DFT results

B5P2AsBiSb (P1) | PBEsol | static k value: 12.3